| crystal | symmetry | case | functional | remark | result |
|---|---|---|---|---|---|
| orthorhombic Bi2TiAlO6 | No. 38 | - | PBE | - | average DOS within approximately ±0.2 eV of the Fermi level 0.345 states/eV per atom; spin polarization near E_F 42.55 %; highest spin moment of any atom 0.372 μB |
| manganese iodide (MnI2) | - | 2D slab | PBEsol | not the ground state | average in-plane Young's modulus of the sheet 30.01 N/m; highest spin moment of any atom 4.241 μB |
| TiSnSe4 | - | sheet, +1.2% biaxial strain in its plane | LDA | - | calculated band-gap energy 0.0 eV |
| tetragonal Hg4MgSeTe4 | No. 82 | [110] axis strained uniaxially by +1.5% | MACE-MPA-0 (machine-learned potential) | - | average volume per atom 35 Å³ per atom |